rSCAN gives Ga₂AlAs₃ (P3̄m1, No. 164) a theoretical band gap of 0.0 eV.
DFT-HSE06 predicts that TiNb₂Sb (Ama2, No. 40) has a density of states within about 0.2 eV of the Fermi level of 0.871 states/eV per atom.
N12 predicts that PtAu (Pmma) has a lowest optical phonon at the zone centre (negative if imaginary) of 54.31 cm⁻¹.
DFT (LDA) predicts that RbNaPtH₂ (R3m, No. 160) has a mean electron mass of 0.52 m_e.
DFT-r2SCAN predicts that Ca₆Se₃TeS₂ (C2/m, No. 12) has an energy of formation of -2.3 eV/atom.
DFT-HSE06 gives Co₂PtNi (I4/mmm, No. 139) an energy of formation of -0.3 eV/atom.
DFT-r2SCAN predicts that SrAgZnGa (Cm, No. 8) has a lattice constant a of 7.734 Å, a lattice constant b of 4.466 Å, a lattice constant c of 6.073 Å, a density of 5.782 g/cm³, a mean distance to the nearest neighbour of 2.789 Å and a mean distance from Ag to its 6 nearest neighbours of 2.714 Å.
DFT-PBEsol gives MgWS₄ (P2/c, No. 13) a lowest optical phonon at the zone centre (negative if imaginary) of 45.74 cm⁻¹.
PET-OMat-S (machine-learned potential) gives ZrTiSi (I4/mmm) (+1.2% biaxial strain in the (001) plane) a volume of 18 Å³/atom.
rMS-RPBEl predicts that Hf₄Nb₄NiPd₃ (I4mm, No. 107) (remark: doubtful: it includes the strain energy of another functional's geometry) has an energy of mixing from HfNbPd and HfNbNi in the P4/nmm structure of 8.082 meV/atom.
DFT-HSE06 predicts that NaPd₃B (P6/mmm, No. 191) has an energy of formation of -0.4 eV/atom.
PBE0 predicts that spinel CdIn₂O₄ (-0.5% uniaxial strain along [001]) has a theoretical smallest direct gap of 3.327 eV, an energy relative to the unstrained cell of 0.101 meV/atom and a uniaxial stress, positive in tension of -0.473 GPa.